HISS run on an N dangling bond (backed by two Ga and one Al) near the interface of SiO2 on the polar faces of Al0.25Ga0.75N, 0.8 Å into the Al0.25Ga0.75N from interface 2, the N face, (000-1), of Al0.25Ga0.75N against SiO2, total charge 0, reaction: N-H + H′2 → N-H′ + HH′ (remark: one path at one site in one model; not checked against measurements) finished: energy barrier from the initial state to the transition state = 2.38 eV, activation energy of the reverse reaction = 2.38 eV, EFS − EIS = 0.00 eV
PBEsol on r2SCAN geometries run on ditantalum nitride (Ta₂N) (No. 162), Mg substituting for Ta (remark: not checked against measurements) finished: defect formation energy of dissolved Mg, chemical potentials fixed by bulk Mg and bulk Ta = 1.17 eV
r²SCAN run on zirconium mononitride (ZrN) (No. 225), stretched along [210], otherwise unconstrained (remark: not checked against measurements) finished: nominal tensile strain at the stress maximum = 15 %
HSE06 run on 4H-silicon carbide, Be substituting for C, 4H polytype, charge -1, spin 1/2, on the quasi-cubic site of C, about Cs symmetry, nucleus: Si with 4 C at 1.88 to 1.90 Å, 4.76 Å from the atom with the most spin, mean of 2 alike (remark: rough, as it's sensitive to the k-mesh; the isotropic part lacks core polarization) finished: smallest-magnitude principal value of the ²⁹Si hyperfine tensor = -0.27 MHz, ²⁹Si principal hyperfine coupling constant (intermediate in magnitude) = -0.74 MHz, largest-magnitude principal component of A(²⁹Si) = -8.64 MHz
PBEsol on r2SCAN+rVV10 geometries run on a free-standing (-111) film of 6 cation layers cut from monoclinic (P21/c) Hf0.5Zr0.5O2, Hf and Zr in alternate planes, 2×1 cell, bare, doped with 2 Y for Hf and 1 O vacancy per 88 Å² cell, dopants in the outermost cation layer (remark: the same calculation in r2SCAN+rVV10 missed its lab check) finished: Y seg. energy vs. mid-slab position (favourable when negative) = -1.095 eV per Y
transition-state theory on r2SCAN+rVV10 run on isolated Ti adatom on Al(111) under 1.5% biaxial tensile strain (remark: not checked against measurements; the prefactor is assumed, and may be tenfold off) finished: site-exchange rate per path with a top-layer atom, 25 °C = 1.5 s⁻¹, site-exchange rate per path with a top-layer atom, 100 °C = 440 s⁻¹, site-exchange rate per path with a top-layer atom, 250 °C = 300000 s⁻¹, site-exchange rate per path with a top-layer atom, 400 °C = 1.1e+07 s⁻¹
r²SCAN run on amorphous In-Ga-Zn-O (In:Ga:Zn = 2:1:3), O atom (neighbours Ga at 1.99 Å (which has 5 O), Zn at 2.03 Å (4 O), Zn at 2.03 Å (4 O), In at 2.22 Å (5 O); 2.44 Å from the defect) at an O vacancy holding one H (charge +1; as H on metal; the missing O was bonded to 3 In and 1 Zn; nearest metals In at 2.0 Å, In at 2.1 Å, Zn at 2.5 Å, In at 2.6 Å and Zn at 3.2 Å) (remark: not checked against measurements; a learned potential made the glass; without the cell's charged background, about 0.2 eV higher per unit of positive charge; with the core hole its sign may differ) finished: initial-state O 1s core-level binding energy shift relative to the O average in the defect-free film = 0.25 eV, initial-state chemical shift of the O 1s XPS binding energy from the same atom's defect-free value = 0.44 eV
r2SCAN+rVV10 with HSE06 band edges run on tellurobismuthite (bismuth(III) telluride), interstitial Ta atom (remark: a lower state may be missing; spin-orbit coupling matters here, and is left out; less sure for a partly filled d or f shell; a charge may not be stable; an unsure finite-size correction; this method missed its lab check) finished: (5+/4+) charge transition level above the VBM = 0.17 eV, (5+/4+) charge transition level below the CBM = 0.68 eV
HSE06 on r2SCAN geometries run on amorphous In-Ga-Zn-O (In:Ga:Zn = 3:1:2), In atom (bonded to 6 O; 3.28 Å from the defect) at an O vacancy with one H 2.3 Å away (charge -1; as H on metal; the missing O was bonded to 3 In and 1 Ga; the metals nearest to the vacant site are Ga at 1.8 Å, In at 2.1 Å, In at 2.3 Å, In at 2.7 Å and Zn at 3.0 Å) (remark: such values missed their lab check, which had only other elements; a learned potential made the glass; the structure isn't a minimum in HSE06; it may ionize in a larger cell; metals trap two of the electrons, and in HSE06 such forms are almost never as stable as charge +1) finished: C_Q (e²qQ/h) of ¹¹⁵In = -273 MHz
r2SCAN with HSE06 band edges run on ordered Mg₀.₂₅Zn₀.₇₅Se (No. 215), Sb substituting for Zn, ordered alloy, at the chemical-potential limit that minimizes the defect formation energy, μ_Sb = 0 eV and μ_Zn = -1.21 eV referenced to the elements (remark: not checked against measurements) finished: formation energy E_f of the defect with charge +2 for a Fermi level at the top of the valence band = -0.31 eV, formation energy E_f of the defect with charge +1 for a Fermi level at the top of the valence band = 0.08 eV, formation energy E_f of the defect with charge 0 for a Fermi level at the top of the valence band = 2.02 eV, formation energy E_f of the defect with charge -1 for a Fermi level at the top of the valence band = 4.50 eV, defect formation energy at mid-gap = 1.40 eV
r2SCAN+rVV10//rev-vdW-DF2 run on the reaction SiH2Cl* → SiHCl* + H* on Si/Ti-terminated Ti5Si3(0001) (remark: the same calculation in rev-vdW-DF2 missed its lab check; run without spin, with rev-vdW-DF2's change with spin added; the program warned about an electronic state) finished: forward activation barrier from the adsorbed reactant = 0.53 eV
PBEsol on HSE06 geometries run on beta-gallium(III) oxide, Hg substituting for Ga, charge 0, spin 1/2, on the Ga site with 6 O at a mean 2.00 Å, about C1 symmetry, nucleus: Ga with 4 O at 1.83 to 1.85 Å, 3.32 Å from the atom with the most spin finished: ⁶⁹Ga quadrupole coupling constant = 14.0 MHz, Voronoi spin population of the atom = 0.001 electrons